Ti-Cd compound TiCd (P4/nmm), (100) face, 7.2 Å thick film | PET-OMat-S (machine-learned potential) | surface formation energy: 1.26 J m⁻²
HfZrNbN3 (hafnium zirconium niobium nitride) (I4mm), (110) face, 8.9 Å thick film | DFT (PBE) (remark: doubtful: it includes the strain energy of another functional's geometry) | surface formation energy: 1.31 J m⁻²
LuZrAu4 (C2/m), (100) surface, 17.8 Å film | DFT (PBE) | surface formation energy: 1.36 J m⁻²
InBPAs (P3m1), (11-20) surface, 7.4 Å film | revPBE (remark: doubtful: it includes the strain energy of another functional's geometry) | surface formation energy: 0.07 J m⁻²
ordered Ga0.6Al0.4P0.6As0.4 (R3m), (11-20) face, 3.9 Å thick film | DFT (PBE) (remark: doubtful: it includes the strain energy of another functional's geometry) | surface formation energy: 0.57 J m⁻²
ordered Cd0.5Zn0.5Se (P3m1), (11-20) face, 6.3 Å thick film | DFT-LDA | surface formation energy: 0.42 J m⁻²
orthorhombic SRO, (001) face, 8.3 Å thick film | r2SCAN meta-GGA (remark: doubtful: it includes the strain energy of another functional's geometry) | surface formation energy: 1.35 J m⁻²
D023 ZrAl3 (I4/mmm), (100) surface, 10.0 Å film | DFT (PBEsol) | surface formation energy: 1.86 J m⁻²
Zr3Ti2C5 (C2/m), (010) surface, 4.6 Å film | PET-OMAD-S (machine-learned potential) | surface formation energy: 1.74 J m⁻²
ordered W0.5Mo0.5Ge2 (Cmme), (110) face, 6.1 Å thick film | DFT (PBE) (remark: doubtful: it includes the strain energy of another functional's geometry) | surface formation energy: 1.62 J m⁻²
silicon carbide (SiC) (Cm), (010) face, 4.2 Å thick film | DFT (PBE) | surface formation energy: 1.39 J m⁻²; vs lab value: SiC (hexagonal, P63mc): mean surface energy = 3 J/m²
Al6As5P (P31m), (10-10) face, 18.1 Å thick film | r2SCAN+D3(BJ)-ATM | surface formation energy: 0.91 J m⁻²
tin(IV) sulfide (SnS2) (Fd-3m), (001) face, 10.3 Å thick film | MACE-MPA-0+D3(BJ) (machine-learned potential) | surface formation energy: 0.58 J m⁻²
ordered Sb2Se0.5Te2.5 (C2/m), (010) face, 8.5 Å thick film | DFT (PBEsol) | surface formation energy: 0.39 J m⁻²
ThCr2Si2-type SrCo2P2 (I4/mmm), (101) surface, 3.5 Å film | MACE-MPA-0 (machine-learned potential) | surface formation energy: 1.25 J m⁻²
B2NP (R3m), (11-20) face, 5.8 Å thick film | DFT (PBEsol) | surface formation energy: 0.21 J m⁻²
ilmenite magnesium metastannate, (0001) face, 14.3 Å thick film | BLYP+D3(BJ) (remark: doubtful: it includes the strain energy of another functional's geometry) | surface formation energy: 1.59 J m⁻²
ordered GaAs0.6Sb0.4 (Cm), (010) face, 4.2 Å thick film | SCAN (remark: doubtful: it includes the strain energy of another functional's geometry) | surface formation energy: 0.50 J m⁻²
Ni-Ga-Bi compound Ni2GaBi (Pmn21), (100) face, 6.1 Å thick film | MACE-MPA-0 (machine-learned potential) | surface formation energy: 0.97 J m⁻²
Rb-Au-In compound RbAu4In2 (I4/mcm), (101) face, 12.1 Å thick film | PET-OMat-S (machine-learned potential) | surface formation energy: 0.39 J m⁻²
indium bismuthide (InBi) (P4/nmm), (100) face, 7.3 Å thick film | DFT (PBEsol) | surface formation energy: 0.48 J m⁻²
ordered Pt2Ge0.5Si0.5 (C2/m), (010) face, 4.0 Å thick film | r2SCAN meta-GGA (remark: doubtful: it includes the strain energy of another functional's geometry) | surface formation energy: 1.56 J m⁻²
elpasolite-type Cs2AgInF6, (110) face, 6.4 Å thick film | PBE+D3 (remark: doubtful: it includes the strain energy of another functional's geometry) | surface formation energy: 0.50 J m⁻²
Ti-W compound TiW4 (C2/m), (100) face, 6.4 Å thick film | MACE-MPA-0 (machine-learned potential) | surface formation energy: 3.61 J m⁻²
sinoite (disilicon dinitride oxide), (110) face, 14.1 Å thick film | r2SCAN meta-GGA | surface formation energy: 2.03 J m⁻²
thallium metal (Tl) (Im-3m), (111) face, 5.7 Å thick film | DFT (PBE) (remark: doubtful) | surface formation energy: 0.27 J m⁻²; vs lab value: Tl (phase not stated): mean surface energy = 0.56 J/m² (553 K)
orthorhombic tridymite (silicon dioxide) (C2221), (110) face, 13.2 Å thick film | r2SCAN meta-GGA (remark: doubtful: it includes the strain energy of another functional's geometry) | surface formation energy: 1.95 J m⁻²; vs lab value: SiO2 (phase not stated): mean surface energy = 0.287 J/m² (surface free energy in vacuo)
Sr2AgO4 (strontium silver oxide) (I4/mmm), (001) face, 12.5 Å thick film | AM05 (remark: doubtful: the reference from which the result counts may be unsound) | surface formation energy: 0.70 J m⁻²
half-Heusler TaFeSb, (110) face, 6.3 Å thick film | MACE-MPA-0 (machine-learned potential) | surface formation energy: 1.67 J m⁻²
Ge2BiSbTe5 (Cm), (010) surface, 12.1 Å film | DFT (PBEsol) | surface formation energy: 0.21 J m⁻²
HfVO4 (hafnium vanadium oxide) (Cmmm), (100) face, 13.1 Å thick film | DFT (PBEsol) | surface formation energy: 0.64 J m⁻²
ReGe2 (rhenium germanide) (C2/m), (100) face, 4.0 Å thick film | DFT (PBEsol) | surface formation energy: 1.85 J m⁻²